First-principles data

At the transition-state theory on r2SCAN+rVV10 level, B2H6 adsorbed on bare Si0.5Ge0.5(100), with buckled dimers (p(2×2)) (1.22 nm² cell) (remark: not checked against measurements; one random arrangement of the alloy) shows an Arrhenius activation energy of molecular desorption at 250 °C of 0.33 eV, a log10 of the attempt frequency for molecular desorption in s⁻¹ at 250 °C of 15.4, a lg(k_des/s⁻¹), molecular desorption, T = 150 °C of 11.3, a lg(k_des/s⁻¹), molecular desorption, T = 250 °C of 12.1, a lg(k_des/s⁻¹), molecular desorption, T = 350 °C of 12.6 and a lg(k_des/s⁻¹), molecular desorption, T = 450 °C of 13.0.
According to harmonic transition-state theory on rev-vdW-DF2, the reaction CH2CN* → CH2* + CN* on Si-terminated NiSi2(111) (remark: this method missed its lab check on barriers) has a log10 of the forward rate coefficient in s⁻¹ at 200 °C of -4.5, a log10 of the forward rate coefficient in s⁻¹ at 300 °C of -1.5, a log10 of the forward rate coefficient in s⁻¹ at 400 °C of 0.6 and a log10 of the site-normalized backward rate constant in s⁻¹ at unit coverages, 300 °C of 3.0.
According to PBE0-D3(BJ)//ωB97X-D3(BJ), the reactant complex of the gas-phase reaction MoO2Br2 + C6H5OH → MoO(OC6H5)(OH)Br2 (singlet; second reactant: a molecular model of a phenolic hydroxyl; surface modeled: an oxidised carbon mask, or a resist) (remark: not checked against measurements) has a relative enthalpy at 298 K (vs. separated reactants) of -26.5 kJ/mol.
According to DFT-PBEsol, Y-substituted wurtzite GaN (16.7% cation-site substitution) ((0001) film at +1% biaxial strain, one quasi-random Ga40Y8N48 cell) (remark: not checked against measurements) has a k_t² of 7.5 %.
According to r2SCAN on HSE06 geometries, an O vacancy next to F incorporated on the O sublattice (V_O–F_O) in alpha-Al2O3 (charge 0, spin 1/2, about C1 symmetry, nucleus: F with 3 Al at 1.77 to 2.07 Å, part of the defect, 2.53 Å from the atom with the most spin) (remark: in a test radical the isotropic part was over 25% off the all-electron value) has an isotropic ¹⁹F hyperfine coupling constant of 1170 MHz and an anisotropic ¹⁹F hyperfine constant b (A∥ = a + 2b) of 77.8 MHz.
According to ωB97M(2)//PBE0-D3(BJ), the gas-phase reaction TaF4(NiPr2) → TaF4(NHiPr) + propene (remark: not checked against measurements) has a ΔH(298 K) of reaction of 72.5 kJ/mol.
According to DFT-PBEsol, Ca3Al2Si2 in #71 (r2SCAN structure, axes a < b < c) has a ballistic-limit conductance per cross-sectional area, current crossing the (111) plane of 0.258 ×10¹⁵ S/m².
At the RPBE level, an N dangling bond (backed by two Si) near the interface of nitrided SiO2 on Si(001) (1.9 Å into the amorphous SiO2 from interface 2, total charge 0, reaction: N-H → bare N + H on a nearby anion) (remark: one path at one site in one model; not checked against measurements) shows an Ea,fwd of 2.95 eV, an Ea,rev of 0.65 eV and an energy change of the reaction (products minus reactants) of 2.30 eV.